Simulation summary

At the r2SCAN+rVV10 level, rhombohedral Sr-Sn compound SrSn6 [R-3m, no. 166] shows a theoretical density of 5.58 g/cm3, a formation energy with respect to competing phases of 33 meV atom⁻¹, a crystal binding energy relative to isolated atoms of 3.48 eV/atom and a Fermi-level density of states of 0.07 per eV per atom.

At the r2SCAN+rVV10 level, orthorhombic BiCuSe2 (bismuth copper selenide) [Pnma, no. 62] shows a theoretical density of 7.28 g/cm3 and a crystal binding energy relative to isolated atoms of 3.33 eV/atom.

At the r2SCAN level, orthorhombic Sm2ScCoNiSi3 [Cmc2_1, no. 36] shows an enthalpy of formation of -0.76 eV/atom.

At the r2SCAN level, cubic Mn-Co-Al compound Mn2CoAl [F-43m, no. 216] shows a cell volume per atom of 12.4 Å³ per atom.

According to r2SCAN+U, orthorhombic CuNi2PtO5 (copper nickel platinum oxide) [Cmcm, no. 63] has a theoretical density of 7.78 g/cm3, a formation energy with respect to competing phases of 175 meV atom⁻¹ and a Fermi-level density of states of 0.25 per eV per atom.

According to r2SCAN+rVV10, rhombohedral Sr3As4O12Cl2 [R-3, no. 148] has an enthalpy of formation of -2.12 eV/atom.

At the G0W0 from HSE06 with spin-orbit coupling level, cubic NaHg4SbTe3 [P-43m, no. 215] (start: HSE06) shows a class margin from G₀W₀ quasiparticle energies of 0.65 eV, an E_inv (G0W0, negative for inverted bands) of -0.65 eV and a lasting inversion energy from one-shot GW of -0.65 eV.

According to r2SCAN+rVV10, β-mercuric sulfide has a total magnetic moment per atom of 0.00 Bohr magnetons per atom.

At the DD-RSH-CAM with spin-orbit coupling level, orthorhombic Mg3MoN4 (magnesium molybdenum nitride) [Pmn2_1, no. 31] shows a calculated band gap Eg of 5.09 eV.

At the r2SCAN+rVV10 level, Pd3InAs3 [Pmn21] shows a total magnetic moment per atom of 0.00 Bohr magnetons per atom.

According to r2SCAN, CuVO2 [R-3m] has a shear modulus G of 58 GPa and a Young modulus of 157 GPa.

At the r2SCAN level, SrSc3As3 [Cmcm] shows a cell volume per atom of 23.6 Å³ per atom.

According to r2SCAN+rVV10, cubic ordered Hg0.25Cd0.75S [P-43m, no. 215] has a calculated band gap Eg of 1.03 eV.

According to r2SCAN+rVV10, trigonal MnAuNbS4 (manganese gold niobium sulfide) [P3m1, no. 156] has an enthalpy of formation of -0.87 eV/atom.

At the r2SCAN level, orthorhombic Gd-Fe-Al compound GdFe5Al4(110) [Pmmm, no. 47] shows a surface energy per unit area of 1.12 J m-2.

According to r2SCAN, tetragonal CrTiTaS2 (chromium titanium tantalum sulfide) [I4mm, no. 107] has a shear modulus G of 47 GPa and a Young modulus of 114 GPa.

According to r2SCAN, triclinic TiMo4Re2Se8 (titanium molybdenum rhenium selenide) [P-1, no. 2] has a cell volume per atom of 21.0 Å³ per atom.

According to r2SCAN, hexagonal Mn3RhH (manganese rhodium hydride) [P6_3/mmc, no. 194] has a total magnetic moment per atom of 0.00 Bohr magnetons per atom.

At the r2SCAN+U level, monoclinic MgMnScO4 (magnesium manganese scandium oxide) [C2/c, no. 15] shows a max. atomic moment of 3.34 μ_B, a net magnetization of 0.00 T and a lowest energy among non-FM spin configurations, referenced to FM of -9 meV per magnetic atom.

According to r2SCAN+rVV10, AcW2As5 [P21] (no spin) has a cell volume per atom of 22.1 Å³ per atom.

According to r2SCAN+U, monoclinic iron(II) molybdate [Cc, no. 9] has an enthalpy of formation of -1.78 eV/atom. Experiment gives FeMoO4 (phase not stated) a formation enthalpy of -257 kcal/mol (298 K).

According to r2SCAN+rVV10, monoclinic SnTeO4 [C2, no. 5] has an enthalpy of formation of -1.52 eV/atom.

At the r2SCAN+U level, orthorhombic MnFe2F8 (manganese iron fluoride) [Fmmm, no. 69] shows a total magnetic moment per atom of 0.00 Bohr magnetons per atom.

At the r2SCAN+rVV10 level, cubic Mn-Nb-Sn compound Mn2NbSn [Fm-3m, no. 225] shows a cell volume per atom of 16.4 Å³ per atom.